Simulation summary

* ordered Hf<sub>0.5</sub>Zr<sub>0.5</sub>O<sub>2</sub> (Pc, #7), La<sub>Hf</sub>–Ta<sub>Hf</sub>, polar orthorhombic phase, Hf and Zr in alternate (001) planes, charge +1, spin 1/2, about C1 symmetry, nucleus: Ta with 7 O at 1.87 to 2.27 Å, part of the defect, 3.75 Å from the atom with the most spin: HSE06 (remark: transition-metal guests' couplings missed their lab check; a lower, rearranged state exists; the PAW potential made test molecules' isotropic parts too large; the isotropic part lacks core polarization; in a test radical the isotropic part was over 25% off the all-electron value) isotropic part a<sub>iso</sub> of the ¹⁸¹Ta hyperfine tensor -0.42 MHz
* monoclinic ZrO2 (P21/c), Cl on O's site next to Ta on Zr's site, charge 0, spin 1, on the O site with 3 Zr at a mean 2.09 Å, about C1 symmetry, nucleus: Ta with 6 O at 2.10 to 2.22 Å and 1 Cl at 2.36 Å, part of the defect and with the most spin: DD-PBE0 on HSE06 geometries (remark: transition-metal guests' couplings missed their lab check; much of the isotropic part may be the PAW potential's error; the PAW potential made test molecules' isotropic parts too large; the orbital term is left out, and may be large; the isotropic part lacks core polarization) isotropic part a<sub>iso</sub> of the ¹⁸¹Ta hyperfine tensor -425 MHz